Computed values

formula & case & functional & remark & Ta 4f7/2 binding energy shift relative to the substrate peak [eV] & initial-state Ta 4f7/2 chemical shift referenced to the substrate signal [eV] & final-state (screening) contribution to the Ta 4f7/2 binding energy shift from the substrate line [eV] \\
\hline
adsorbate-free cubic-phase TaN(100) with structural distortion & surface Ta atom (bonded to 4 N, and to Se of the adsorbate; 0.6 Å below the adsorbate-free surface's top heavy atom) beside reacted H2Se (split into HSe (on Ta) and H (on N)), coverage 0.65 per nm² & r2SCAN ΔSCF on r2SCAN+rVV10 geometries & its lab check passed, but had no case like this; the thin slab distorts; the surface is metastable, as it has a lower form; the slab is probably too thin, so it may be 0.4 eV off; other products may be lower & -0.57 & -0.77 & 0.20 \\